| crystal | space group | system | functional | result |
|---|---|---|---|---|
| Ba4RhP | C2/m | -1.6% biaxial strain in the (001) plane | r2SCAN | density of states within about 0.2 eV of the Fermi energy 0.636 states/eV per atom; energy difference ΔE with respect to the unstrained lattice 2.188 meV/atom; mean biaxial stress (tension positive) -0.363 GPa |
| Sr2HgPAs | Cmc21 | - | PBEsol | Voigt–Reuss–Hill shear modulus 27.89 GPa; VRH Young's modulus 69.87 GPa; VRH Poisson's ratio 0.253; isotropic aggregate VP 3.776 km s⁻¹; transverse sound velocity vt of the polycrystalline aggregate 2.172 km s⁻¹ |
| Zr4Co4AlSn | C2/m | - | MACE-MPA-0 (machine-learned potential) | Voigt–Reuss–Hill shear modulus 40.61 GPa; VRH Young's modulus 111.1 GPa; VRH Poisson's ratio 0.368; isotropic aggregate VP 5.117 km s⁻¹; transverse sound velocity vt of the polycrystalline aggregate 2.338 km s⁻¹; Debye temperature (elastic) 307.0 K |
| Ti2TaW5 | P42/mmc | - | EAM (force field) | Voigt–Reuss–Hill shear modulus 111.4 GPa; VRH Young's modulus 287.5 GPa; C11 349.5 GPa; C12 168.0 GPa; C13 170.3 GPa; C33 342.4 GPa |